DFT results

1. NaLiTa2O6 in R3, R3 order with 50% unlike pairs: r²SCAN total energy minus that of the R3 configuration in which 100% of pairs are unlike 149.4 meV/atom
2. InScNa<sub>2</sub>Cl<sub>6</sub> in R3, R3 ordering, 25% unlike pairs: SevenNet-0 (machine-learned potential) total energy minus that of the R3 configuration in which 100% of pairs are unlike -3.867 meV/atom